Simulation summary

HfSiO4 (I41/amd), Mo on Si's site
functional: hybrid DFT (HSE06)
remark: a further charge may be stable
highest thermodynamically stable charge state: 2 e

monoclinic HfO2 (P21/c), Na on Hf's site
functional: hybrid DFT (HSE06)
highest thermodynamically stable charge state: 1 e
lowest stable charge state q: -3 e

monoclinic zirconium oxide (P2_1/c, #14), tungsten interstitial (W_i)
functional: DD-RSH-CAM
remark: a lower state may be missing; a further charge may be stable; this method missed its lab check
highest thermodynamically stable charge state: 6 e
lowest stable charge state q: 0.00 e

rhombohedral LaAlO3 (R-3c), Sb on La's site
functional: hybrid DFT (HSE06)
remark: a further charge may be stable
highest thermodynamically stable charge state: 2 e
lowest stable charge state q: 0.00 e

ScAl7N8 (Cm), interstitial Co, an ordered alloy
functional: r2SCAN with HSE06 band edges
remark: a lower state may be missing; a further charge may be stable
highest thermodynamically stable charge state: 3 e
lowest stable charge state q: -1 e

wurtzite BeO (P63mc), Li on Be's site
functional: hybrid DFT (HSE06)
remark: a lower state may be missing; a further charge may be stable; not checked against measurements
highest thermodynamically stable charge state: 1 e
lowest stable charge state q: -1 e

A-lanthanum(III) oxide, lead-for-lanthanum substitution (Pb_La)
functional: hybrid DFT (HSE06)
remark: this method missed its lab check
highest thermodynamically stable charge state: 1 e
lowest stable charge state q: -1 e

h-BN (P63/mmc), interstitial Au
functional: r2SCAN+rVV10 with HSE06 band edges
remark: a lower state may be missing
highest thermodynamically stable charge state: 1 e
lowest stable charge state q: -1 e

Cu2O (Pn-3m), interstitial Ni
functional: hybrid DFT (HSE06)
remark: a lower state may be missing; a further charge may be stable; this method missed its lab check
highest thermodynamically stable charge state: 1 e
lowest stable charge state q: 0.00 e

YAG (Y3Al5O12) (Ia-3d), P on Al's site, on the 24d site with 4 O neighbours at a mean 1.77 Å
functional: hybrid DFT (HSE06)
remark: a further charge may be stable
highest thermodynamically stable charge state: 2 e
lowest stable charge state q: 0.00 e

zinc-blende gallium(III) arsenide, cadmium-for-gallium substitution (Cd_Ga)
functional: hybrid DFT (HSE06)
remark: not checked against measurements
highest thermodynamically stable charge state: 0.00 e
lowest stable charge state q: -1 e

ordered Hf0.5Zr0.5O2 (Cmmm, #65), arsenic-for-hafnium substitution (As_Hf)
functional: hybrid DFT (HSE06)
remark: this method missed its lab check
highest thermodynamically stable charge state: 1 e
lowest stable charge state q: -1 e

Br-for-Te substitution in a freestanding 2H-phase MoTe2 monolayer
functional: hybrid DFT (HSE06)
q_max (stable charge states): 1 e
minimum stable defect charge q_min: -1 e

diamond cubic silicon, substitutional yttrium dopant (Y_Si)
functional: r2SCAN with HSE06 band edges
remark: this method missed its lab check
highest thermodynamically stable charge state: 1 e
lowest stable charge state q: -1 e

2H-tungsten diselenide (P6_3/mmc, #194), iron interstitial (Fe_i)
functional: r2SCAN+rVV10 with HSE06 band edges
remark: a lower state may be missing
highest thermodynamically stable charge state: 1 e
lowest stable charge state q: -1 e

beta-molybdenum disilicide (P6_222, #180), tungsten interstitial (W_i)
functional: DD-RSH-CAM
remark: a lower state may be missing; a charge may not be stable; a further charge may be stable; this method missed its lab check
highest thermodynamically stable charge state: 2 e
lowest stable charge state q: 0.00 e

monoclinic arsenic(III) selenide, tantalum interstitial (Ta_i)
functional: hybrid DFT (HSE06)
remark: a lower state may be missing; a charge may not be stable; a further charge may be stable; this method missed its lab check
highest thermodynamically stable charge state: 4 e

ordered In0.75Al0.25As (P-43m, #215), germanium-for-aluminum substitution (Ge_Al), alloy with an ordered atomic arrangement
functional: hybrid DFT (HSE06)
remark: this method missed its lab check
highest thermodynamically stable charge state: 1 e
lowest stable charge state q: 0.00 e

indium gallium zinc oxide (R3m, #160), gadolinium-for-zinc substitution (Gd_Zn)
functional: r2SCAN with HSE06 band edges
remark: a further charge may be stable; this method missed its lab check
highest thermodynamically stable charge state: 1 e
lowest stable charge state q: 0.00 e

diamond-cubic germanium (Fd-3m, #227), substitutional nickel dopant (Ni_Ge)
functional: DD-RSH-CAM
remark: a further charge may be stable; this method missed its lab check
highest thermodynamically stable charge state: 0.00 e

Dy2O3 (Ia-3), interstitial Li
functional: hybrid DFT (HSE06)
remark: a lower state may be missing; the carriers may be the host's own; a further charge may be stable; this method missed its lab check
highest thermodynamically stable charge state: 1 e
lowest stable charge state q: 0.00 e

tetragonal PbTiO3 (P4mm), P on Ti's site
functional: DD-RSH-CAM
remark: this method missed its lab check
highest thermodynamically stable charge state: 1 e
lowest stable charge state q: -1 e

zinc-blende AlAs (F-43m), interstitial Li
functional: hybrid DFT (HSE06)
remark: a lower state may be missing; this method missed its lab check
highest thermodynamically stable charge state: 1 e
lowest stable charge state q: 0.00 e

zinc-blende ZnSe (F-43m, #216), nitrogen interstitial (N_i)
functional: hybrid DFT (HSE06)
remark: a lower state may be missing; this method missed its lab check
highest thermodynamically stable charge state: 1 e
lowest stable charge state q: -1 e

ordered InAs0.25P0.75 (P-43m, #215), chromium interstitial (Cr_i), alloy with an ordered atomic arrangement
functional: hybrid DFT (HSE06)
remark: a lower state may be missing; a charge may not be stable; a further charge may be stable; this method missed its lab check
highest thermodynamically stable charge state: 2 e

zinc-blende Ge0.5Si0.5 (F-43m, #216), manganese-for-silicon substitution (Mn_Si)
functional: hybrid DFT (HSE06)
remark: this method missed its lab check
highest thermodynamically stable charge state: 0.00 e

sapphire (aluminium oxide), potassium interstitial (K_i)
functional: r2SCAN with HSE06 band edges
remark: a lower state may be missing; a further charge may be stable
highest thermodynamically stable charge state: 1 e
lowest stable charge state q: 0.00 e

sinoite (disilicon dinitride oxide), phosphorus interstitial (P_i)
functional: DD-RSH-CAM
remark: a lower state may be missing; a further charge may be stable; this method missed its lab check
highest thermodynamically stable charge state: 3 e
lowest stable charge state q: -3 e

wurtzite gallium(III) nitride (P6_3mc, #186), cobalt interstitial (Co_i)
functional: DD-RSH-CAM
remark: a lower state may be missing; a further charge may be stable; this method missed its lab check
highest thermodynamically stable charge state: 2 e
lowest stable charge state q: 0.00 e

zinc-blende silicon carbide, beryllium-for-silicon substitution (Be_Si)
functional: DD-RSH-CAM
remark: a further charge may be stable
highest thermodynamically stable charge state: 0.00 e
lowest stable charge state q: -2 e

cubic boron arsenide (F-43m, #216), fluorine-for-arsenic substitution (F_As)
functional: hybrid DFT (HSE06)
highest thermodynamically stable charge state: 1 e
lowest stable charge state q: -1 e

zinc-blende InP (F-43m), Sb on In's site
functional: DD-RSH-CAM
highest thermodynamically stable charge state: 2 e
lowest stable charge state q: 0.00 e